Calculated properties

[GGA-PBEsol] NaFeMnO₄ in Imma, #74, +1.5% uniaxial strain along [001]: net magnetization = 0.26 Bohr magnetons per atom